First-principles data

r²SCAN run on LaAsTe(1 0 1) surface (space group Pnma) finished: surface energy = 0.67 J/m^2
r²SCAN run on Zr5Pb3 (space group P63/mcm), (10-12) surface finished: surface energy = 1.37 J/m^2
r²SCAN+rVV10 run on Rb2Th(AsO4)2 (space group P21/c), (100) surface finished: surface energy = 0.62 J/m^2
r²SCAN run on zirconium zinc oxide Zr4Zn2O (space group Pbam), (1 1 1)-oriented surface finished: surface energy = 1.10 J/m^2
r²SCAN+rVV10 run on Sr2Sn(OH)8(0 1 0) surface (space group P2_1/c) finished: surface energy = 0.55 J/m^2
r²SCAN run on K3OBr(2 1 1) surface (space group Pm-3m) finished: surface energy = 0.35 J/m^2
r²SCAN+rVV10 run on anti-Ruddlesden-Popper Ba4Sb2O (space group I4/mmm), (001) surface finished: surface energy = 0.42 J/m^2
r²SCAN run on magnesium tin nitride MgSnN2 (space group Pna2_1), (1 1 0)-oriented surface (remark: may be polar) finished: surface energy = 1.84 J/m^2
r²SCAN run on Dy-Co-Al compound Dy4CoAl (space group F-43m), (1 1 0)-oriented surface finished: surface energy = 1.27 J/m^2
r²SCAN run on CuGaGeS4 (space group I-4), (110) surface (remark: may be polar) finished: surface energy = 0.70 J/m^2
r²SCAN run on lithium protactinium sulfide Li3PaS4 (space group P2/c), (0 1 0)-oriented surface finished: surface energy = 0.41 J/m^2
r²SCAN+D4 run on C18S2F10(0 0 1) surface (space group P-1) finished: surface energy = 0.08 J/m^2
r²SCAN run on strontium zinc molybdenum oxide Sr2ZnMoO6 (space group I4/m), (1 0 0)-oriented surface finished: surface energy = 0.94 J/m^2
r²SCAN run on MgAl2GeN4(1 0 3) surface (space group I-42m) finished: surface energy = 2.61 J/m^2
r²SCAN+U run on neodymium magnesium iron oxide NdMg2FeO6 (space group Pc), (1 1 -3)-oriented surface (remark: may be polar) finished: surface energy = 1.23 J/m^2
GGA-PBEsol run on lithium vanadium antimonide Li3V2Sb4 (space group P6_3/mmc), (10-10)-oriented surface finished: surface energy = 0.89 J/m^2
r²SCAN run on Ag2CdSiO4(3 0 1) surface (space group I-4) finished: surface energy = 0.70 J/m^2
r²SCAN run on hafnium zirconium antimonide HfZrSb (space group Pnma), (0 0 1)-oriented surface finished: surface energy = 1.49 J/m^2
r²SCAN run on magnesium platinum silicide Mg2PtSi (space group P6_3/mmc), (0001)-oriented surface finished: surface energy = 0.90 J/m^2
r²SCAN run on NaCl-type LaP(1 0 0) surface finished: surface energy = 0.66 J/m^2
r²SCAN+rVV10 run on silver iron aluminum telluride AgFe2AlTe4 (space group I-42m), (1 1 2)-oriented surface (remark: may be polar) finished: surface energy = 0.45 J/m^2
GGA-PBEsol run on cobalt silicide Co3Si (space group P6_3/mmc), (30-31)-oriented surface, non-spin-polarized finished: surface energy = 2.74 J/m^2
r²SCAN run on W-Mo compound W7Mo (space group R-3m), (01-15)-oriented surface finished: surface energy = 3.81 J/m^2
r²SCAN run on beryllium aluminum sulfide BeAl2S4 (space group I-42m), (1 0 3)-oriented surface finished: surface energy = 0.62 J/m^2
r²SCAN run on Ca-Ac compound Ca5Ac2 (space group I4/mmm), (1 0 5)-oriented surface finished: surface energy = 0.57 J/m^2
r²SCAN run on Hf-Ru-Ga compound Hf6RuGa2 (space group P-62m), (20-21)-oriented surface finished: surface energy = 1.99 J/m^2
r²SCAN run on magnesium nickel silicide MgNi2Si2 (space group I4/mmm), (1 0 4)-oriented surface, non-spin-polarized finished: surface energy = 1.35 J/m^2
r²SCAN run on Si2BP(10-17) surface (space group R3m) finished: surface energy = 1.17 J/m^2
r²SCAN run on titanium beryllium silicide Ti3Be2Si3 (space group Cmcm), (1 1 4)-oriented surface finished: surface energy = 2.02 J/m^2
r²SCAN+rVV10 run on mercury cadmium telluride HgCd4Te5 (space group R3m), (11-23)-oriented surface finished: surface energy = 0.40 J/m^2
r²SCAN run on Ba-In compound BaIn2 (space group Imma), (0 1 3)-oriented surface finished: surface energy = 0.64 J/m^2
r²SCAN+rVV10 run on Cd5Te4Se(1 2 1) surface (space group I-4) finished: surface energy = 0.50 J/m^2